Simulation summary

Q: What does DFT (r2SCAN) give for sodium palladium platinum oxide (NaPdPtO4) (No. 74)?
A: The net magnetic moment is 0.00 μB per atom.

Q: What does DFT (r2SCAN) give for intermetallic NbMnRu2 (No. 225)?
A: The net magnetic moment is 0.00 μB per atom.

Task: estimate the r2SCAN+rVV10 result for rubidium cadmium uranium sulfide (Rb2CdU3S8) (No. 160).
Answer: net magnetic moment 0.43 μB per atom

Q: What does r2SCAN+U give for BiCrSbO6 (No. 102)?
A: The net magnetic moment is 0.00 μB per atom.